We ran HSE06 hybrid DFT on Er on Al's site in wurtzite AlN (P63mc) (remark: this charge state isn't settled) and found that its nearest-neighbour Er–N distance, charge state 0 is 2.15 Å and its distance of the Er atom from the lattice site, charge 0 is 0.06 Å. When Er on B's site in h-BN (P63/mmc) is calculated with DD-RSH-CAM, the nearest-neighbour Er–N distance, charge state -1 is 2.09 Å and the distance of the Er atom from the lattice site, charge -1 is 1.07 Å. We ran DD-RSH-CAM on Er_Al in monoclinic InAl₇N₈ (No. 8) (ordered-alloy cell, site 2a, N coordination number 4, mean interatomic distance to these N atoms 1.91 Å) and found that its nearest-neighbour Er–N distance, charge state +1 is 2.16 Å, its distance of the Er atom from the lattice site, charge +1 is 0.09 Å, its nearest-neighbour Er–N distance, charge state 0 is 2.16 Å and its distance of the Er atom from the lattice site, charge 0 is 0.05 Å. When Er_Ga in monoclinic GaAl₇N₈ (No. 8) (ordered alloy) is calculated with r2SCAN meta-GGA, the nearest-neighbour Er–N distance, charge state +1 is 2.12 Å, the distance of the Er atom from the lattice site, charge +1 is 0.16 Å, the nearest-neighbour Er–N distance, charge state 0 is 2.14 Å and the distance of the Er atom from the lattice site, charge 0 is 0.05 Å.